Calculated properties

Formula, Symmetry, Theory, Calculated band gap [eV]
tetragonal W-Pd-In compound WPd3In2, P4/mmm, DFT-HSE06, 0.00